Simulation summary

Within r²SCAN, hexagonal Al3ReSi2Zr3 (space group P-62m) is found to have a ΔE_f of -0.63 eV per atom. Within TM, cubic F3PtTl (space group Pm-3m) is found to have a ΔE_f of -1.21 eV per atom. Within rev-vdW-DF2, MgGe2ZnO4 (space group Pmm2) is found to have a ΔE_f of -1.50 eV per atom. Within PET-OMat-S (machine-learned potential), tetragonal CoTi4Zn3 (space group P4/mmm) is found to have a ΔE_f of -0.24 eV per atom. tetragonal RuTa5W4 (space group P4/mmm) was studied in r²SCAN, where its ΔE_f equals -0.19 eV per atom. orthorhombic HfO8Zr3 (space group C222) was studied in LAK (remark: doubtful: it includes the strain energy of another functional's geometry), where its ΔE_f equals -3.84 eV per atom. cubic Ca6In2O (space group Fm-3m) was studied in r²SCAN, where its ΔE_f equals -1.00 eV per atom. Within SCAN, beta-B2O3 (space group Cmc21) is found to have a ΔE_f of -2.62 eV per atom. Experimentally, B2O3 (phase not stated) has a formation enthalpy of -1272.8 kJ/mol (298 K, crystalline). Within r²SCAN, hexagonal C2Cr4GaNi (space group P-6m2) is found to have a ΔE_f of 0.11 eV per atom. NiO2 (space group Fm-3m) was studied in RPA@r2SCAN, where its ΔE_f equals -0.24 eV per atom. tetragonal CaFeOsP2 (space group I-4m2) was studied in LDA, where its ΔE_f equals -0.86 eV per atom. Within r2SCAN+D3(BJ), monoclinic HfTe4Ti (space group C2/m) is found to have a ΔE_f of -0.90 eV per atom. ZnSn2HgSe4 (space group P2/m) was studied in PET-OMat-S (machine-learned potential), where its ΔE_f equals -0.32 eV per atom. Within r²SCAN, tetragonal AgAuRh6Zn4 (space group I4/mmm) is found to have a ΔE_f of -0.17 eV per atom. hexagonal AsHfSbTi (space group P6_3mc) was studied in revTPSS, where its ΔE_f equals -0.68 eV per atom. Within HSE06, Co3CuIn4 (space group P3m1) (remark: doubtful: it includes the strain energy of another functional's geometry) is found to have a ΔE_f of 0.22 eV per atom. trigonal HfSe3Te3Zr2 (space group P3m1) was studied in r2SCAN+rVV10, where its ΔE_f equals -1.29 eV per atom. LaAlO3 (space group P21/m) was studied in RPA@r2SCAN, where its ΔE_f equals -3.51 eV per atom. Measurements on LaAlO3 (perovskite, R-3c) find a formation enthalpy of -1801.6 kJ/mol, or -3.7345 eV/atom (298 K). Within AM05, tetragonal Al3Co3Ti2 (space group P4mm) (remark: doubtful: it includes the strain energy of another functional's geometry) is found to have a ΔE_f of -0.42 eV per atom. rhombohedral Ag3Cl8Cu (space group R-3m) was studied in PBEsol, where its ΔE_f equals -0.34 eV per atom. monoclinic AsGa2In2N3 (space group Pm) was studied in PET-MAD-S 1.6 (machine-learned potential), where its ΔE_f equals -0.04 eV per atom. Ir2Rh4Al3Ga3 (space group Pmmm) was studied in PBEsol, where its ΔE_f equals -0.82 eV per atom. Within LDA, tetragonal Ni5Pt3 (space group I-4m2) (remark: doubtful: it includes the strain energy of another functional's geometry) is found to have a ΔE_f of -0.05 eV per atom. rhombohedral In4OP4Zn (space group R3m) was studied in SevenNet-0 (machine-learned potential), where its ΔE_f equals -0.30 eV per atom.